DFT results

crystal	symmetry	theory	result
Ga2Ir2MgY	P-3m1	DFT-r2SCAN	electrons per atom (filled shells, Ga 4p) 2.4; band centre from the Fermi level (filled shells, Ga 4p) -3.53 eV
FeNbAs	Pnma	DFT-r2SCAN	electrons per atom (filled shells, Nb 4d) 4.5; band centre from the Fermi level (filled shells, Nb 4d) -3.06 eV; electrons per atom (filled shells, Fe 3d) 6.8; band centre from the Fermi level (filled shells, Fe 3d) -3.02 eV; electrons per atom (filled shells, As 4s) 1.4; band centre from the Fermi level (filled shells, As 4s) -13.13 eV
ZnPt3Y2Si4	P-4m2	DFT-r2SCAN	electrons per atom (filled shells, Si 3p) 3.0; band centre from the Fermi level (filled shells, Si 3p) -4.14 eV
KRbTeF6	P3	DFT-r2SCAN	electrons per atom (filled shells, Te 5p) 1.5; band centre from the valence band top (filled shells, Te 5p) -5.35 eV; electrons per atom (filled shells, F 2p) 5.7; band centre from the valence band top (filled shells, F 2p) -3.13 eV
C6H19N7O4	P-1	r2SCAN+rVV10	electrons per atom (filled shells, N 2p) 4.0; band centre from the valence band top (filled shells, N 2p) -4.62 eV
In4Ca5Ge	P4/mmm	DFT-r2SCAN	electrons per atom (filled shells, Ge 4p) 3.6; band centre from the Fermi level (filled shells, Ge 4p) -1.89 eV
Ni4CuGa3	P4/mmm	DFT-r2SCAN	electrons per atom (filled shells, Ga 4p) 2.5; band centre from the Fermi level (filled shells, Ga 4p) -4.69 eV
VW2Cr	P4/mmm	DFT-r2SCAN	electrons per atom (filled shells, V 3d) 3.9; band centre from the Fermi level (filled shells, V 3d) -1.87 eV; electrons per atom (filled shells, W 5d) 4.9; band centre from the Fermi level (filled shells, W 5d) -2.64 eV; electrons per atom (filled shells, Cr 3d) 5.2; band centre from the Fermi level (filled shells, Cr 3d) -2.11 eV
Rh3LuB2	P6/mmm	DFT-r2SCAN	electrons per atom (filled shells, B 2p) 2.4; band centre from the Fermi level (filled shells, B 2p) -4.47 eV
Al2Ni6Tm3	Im-3m	DFT-r2SCAN	electrons per atom (filled shells, Tm 5d) 2.2; band centre from the Fermi level (filled shells, Tm 5d) -2.52 eV; electrons per atom (filled shells, Ni 3d) 8.9; band centre from the Fermi level (filled shells, Ni 3d) -2.08 eV; electrons per atom (filled shells, Al 3p) 2.4; band centre from the Fermi level (filled shells, Al 3p) -3.30 eV
Ga2AgRh4Fe	P4/mmm	DFT-r2SCAN	electrons per atom (filled shells, Ga 4s) 1.2; band centre from the Fermi level (filled shells, Ga 4s) -7.13 eV; electrons per atom (filled shells, Ga 4p) 2.2; band centre from the Fermi level (filled shells, Ga 4p) -3.78 eV
Ca4AgGa	P4/mmm	DFT-r2SCAN	electrons per atom (filled shells, Ag 4d) 9.9; band centre from the Fermi level (filled shells, Ag 4d) -4.98 eV; electrons per atom (filled shells, Ga 4s) 1.7; band centre from the Fermi level (filled shells, Ga 4s) -5.78 eV; electrons per atom (filled shells, Ga 4p) 3.1; band centre from the Fermi level (filled shells, Ga 4p) -1.36 eV
CdEr2Ge2	P4/mbm	DFT-r2SCAN	electrons per atom (filled shells, Ge 4p) 3.2; band centre from the Fermi level (filled shells, Ge 4p) -3.03 eV
Li4PbCu3F12	Im-3	r2SCAN+U	electrons per atom (filled shells, Pb 6s) 1.9; band centre from the valence band top (filled shells, Pb 6s) -4.19 eV; electrons per atom (filled shells, Pb 6p) 0.7; band centre from the valence band top (filled shells, Pb 6p) -3.31 eV; electrons per atom (filled shells, Cu 3d) 9.1; band centre from the valence band top (filled shells, Cu 3d) -2.69 eV
Ga2PtPdZr2	P-6m2	DFT-r2SCAN	electrons per atom (filled shells, Zr 4d) 3.0; band centre from the Fermi level (filled shells, Zr 4d) -2.49 eV; electrons per atom (filled shells, Pd 4d) 9.2; band centre from the Fermi level (filled shells, Pd 4d) -3.67 eV; electrons per atom (filled shells, Pt 5d) 8.9; band centre from the Fermi level (filled shells, Pt 5d) -3.94 eV
AuIr2La5	I4/mcm	DFT-r2SCAN	electrons per atom (filled shells, La 5d) 2.2; band centre from the Fermi level (filled shells, La 5d) -2.06 eV; electrons per atom (filled shells, La 4f) 0.2; band centre from the Fermi level (filled shells, La 4f) -1.91 eV; electrons per atom (filled shells, Ir 5d) 7.9; band centre from the Fermi level (filled shells, Ir 5d) -2.73 eV
Mo2CuGa5	P-4m2	DFT-r2SCAN	electrons per atom (filled shells, Ga 4p) 2.1; band centre from the Fermi level (filled shells, Ga 4p) -4.10 eV
LaAu6Al	P4/mmm	DFT-r2SCAN	electrons per atom (filled shells, Al 3p) 2.4; band centre from the Fermi level (filled shells, Al 3p) -4.27 eV
SnNiSe4	Imma	DFT-r2SCAN	electrons per atom (filled shells, Ni 3d) 8.6; band centre from the Fermi level (filled shells, Ni 3d) -2.78 eV; electrons per atom (filled shells, Sn 5s) 1.3; band centre from the Fermi level (filled shells, Sn 5s) -7.87 eV; electrons per atom (filled shells, Sn 5p) 2.1; electrons per atom (filled shells, Se 4p) 4.4
Zn2PbCs3F9	P-3m1	DFT-r2SCAN	electrons per atom (filled shells, Zn 3d) 10; band centre from the valence band top (filled shells, Zn 3d) -3.90 eV; electrons per atom (filled shells, F 2p) 5.8; band centre from the valence band top (filled shells, F 2p) -2.72 eV
fresnoite-type TiSr2Si2O8	-	DFT-r2SCAN	electrons per atom (filled shells, Ti 3d) 2.0; band centre from the valence band top (filled shells, Ti 3d) -2.35 eV; electrons per atom (filled shells, Si 3p) 0.9; band centre from the valence band top (filled shells, Si 3p) -3.72 eV; electrons per atom (filled shells, O 2p) 5.1; band centre from the valence band top (filled shells, O 2p) -2.01 eV
RbVBr3	P63/mmc	r2SCAN+U+rVV10	electrons per atom (filled shells, Rb 4p) 6.0; band centre from the valence band top (filled shells, Rb 4p) -10.80 eV; electrons per atom (filled shells, V 3d) 3.7; band centre from the valence band top (filled shells, V 3d) -0.91 eV; electrons per atom (filled shells, Br 4p) 5.6; band centre from the valence band top (filled shells, Br 4p) -2.95 eV
In5CrHf	P4/mmm	DFT-r2SCAN	electrons per atom (filled shells, Hf 5d) 3.2; band centre from the Fermi level (filled shells, Hf 5d) -2.43 eV; electrons per atom (filled shells, Cr 3d) 5.1; band centre from the Fermi level (filled shells, Cr 3d) -2.10 eV; electrons per atom (filled shells, In 5s) 1.1; band centre from the Fermi level (filled shells, In 5s) -6.00 eV
Ti5Si2P	I4/mcm	DFT-r2SCAN	electrons per atom (filled shells, Ti 3d) 3.0; band centre from the Fermi level (filled shells, Ti 3d) -1.45 eV; electrons per atom (filled shells, Si 3p) 3.1; band centre from the Fermi level (filled shells, Si 3p) -3.21 eV; electrons per atom (filled shells, P 3p) 3.9; band centre from the Fermi level (filled shells, P 3p) -3.95 eV